First-principles data

AlHf4C3 (P6_3/mmc), (10-10) face
functional: r2SCAN
vacuum work function: 3.70 eV

Zn6Au6Tb (Immm), neutral v_{Zn}, Zn-rich chemical potentials
functional: r2SCAN
formation energy: 0.69 eV

scheelite-type CaMoO4 (I41/a), (112) surface
functional: r2SCAN
specific surface energy: 0.63 J m⁻²

Er3CuAl3Sn2 (P-62m), (10-10) surface
functional: r2SCAN
specific surface energy: 1.03 J m⁻²

AlAgSi3O8 (P-1), neutral v_{O}, O-rich chemical potentials
functional: r2SCAN
formation energy: 5.57 eV

Mn3K2F8 (C2/m)
functional: r2SCAN+U
theoretical density: 3.05 g/cm3
signed distance to the hull of all other phases (positive above): 49 meV per atom

GaMn3Cr2 (P4/mmm)
functional: r2SCAN
net spin moment: 0.82 μ_B/atom

Co3NiSi8 (Pm-3m), dilute Pd solute
functional: r2SCAN
enthalpy of solution of Pd: -0.61 eV
ΔH_sol(Pd) at saturation: 0.41 eV
Pd-induced volume change per dopant atom: 7.7 Å³

N3S3F3 (R-3)
functional: HSE06+D3
enthalpy of formation: -0.34 eV per atom

In3TaO7 (P-1)
functional: a search for surface states (r2SCAN)
remark: the crystal distorts in a learned potential
theoretical in-gap extent of unoccupied surface states below the bulk CBM: 0.00 eV
theoretical extension of filled surface states into the gap from the valence band edge: 0.21 eV
theoretical energy range of the band gap covered by surface states: 0.21 eV

HfMgBr6 (R-3)
functional: r2SCAN+rVV10
enthalpy of formation: -1.57 eV per atom

WNb2Ba4O12 (R3m)
functional: HSE06
theoretical minimum direct energy gap: 4.18 eV

Zn15NbO16 (Cm)
functional: r2SCAN
enthalpy of formation: -1.60 eV per atom

CuRbO2 (Cmcm)
functional: r2SCAN+U
enthalpy of formation: -1.12 eV per atom

Ni13Co2 (P-1), (0 3 -1) face
functional: r2SCAN
vacuum work function: 4.92 eV

CuCa2LiN2 (P4_2/mnm)
functional: HSE06
theoretical minimum direct energy gap: 2.12 eV

InPbO2 (R-3m), (01-18) face
functional: r2SCAN
specific surface energy: 0.53 J m⁻²

Ti4Sc2O9 (P-3c1), (01-12) face
functional: r2SCAN
specific surface energy: 1.22 J m⁻²

SnCdAg2Se3S (Cm), Cd_{Ag}
functional: a hydrogen-like model (on r2SCAN+rVV10's band mass)
remark: a hydrogen-like estimate
donor ionisation energy EC − ED calculated with DD-RSH-CAM: 0.01 eV
depth of the deepest CTL from the closest band edge (DD-RSH-CAM functional): 0.01 eV

ordered InSe0.5S0.5 (P3m1)
functional: r2SCAN+rVV10
enthalpy of formation: -0.52 eV per atom

Fe5Ni7 (P4/mmm), (113) surface, slab: large
functional: BEEF-vdW, on RPBE's structures
BEEF-vdW hydrogen adsorption energy E_ads: -0.41 eV

Y12Cu5Bi (Immm)
functional: r2SCAN
net spin moment: 0.05 μ_B/atom

β-molybdenum monoboride, (1 1 1) face
functional: the study of adsorption in BEEF-vdW (on RPBE's structures)
σ_BEEF-vdW(ΔE_ads(O)): 0.17 eV
σ_BEEF-vdW(ΔE_ads(N)): 0.22 eV
BEEF-vdW ensemble standard deviation of E_ads(N) − E_ads(O): 0.15 eV

Ga15Sn8NbO32 (P1), (010) surface
functional: r2SCAN
specific surface energy: 0.60 J m⁻²

ordered LaGa0.125Al0.875O3 (Pm-3m)
functional: HSE06
mean atomic volume: 10.9 Å3/atom

Rh2As (Pnma)
functional: PBEsol
shear elastic modulus: 50 GPa
Young modulus: 140 GPa

AgCuZnSiTe4 (I-4)
functional: HSE06+D3
enthalpy of formation: -0.19 eV per atom

bixbyite scandium(III) oxide, Zr_{Sc}
functional: the study of a defect in HSE06 (with r2SCAN's lattice and size correction)
acceptor transition level of the defect above the valence band maximum (HSE06): 5.27 eV
HSE06-calculated depth ΔE of the deepest defect level from the closer of Ec and Ev: 0.62 eV
dopant donor level below the CBM (HSE06): 0.62 eV

dicopper oxide (Cu2O) (Pn-3m), Sb_{O}
functional: r2SCAN, against HSE06's band edges
donor ionization energy ΔED from the conduction band edge: 1.10 eV
acceptor CTL w.r.t. VBM: 1.60 eV
ionization energy of the deepest defect level, measured from the nearer band edge: 0.93 eV

Nd2Ir (Pnma), (001) surface
functional: r2SCAN
vacuum work function: 2.57 eV

Cd4Au2Ac (P4_2/mnm), (2 2 1) face
functional: r2SCAN
specific surface energy: 0.77 J m⁻²

zincblende aluminum antimonide
functional: G0W0 with spin-orbit coupling
theoretical energy gap: 1.82 eV
observed: band gap = 1.62 eV (cubic, 298 K)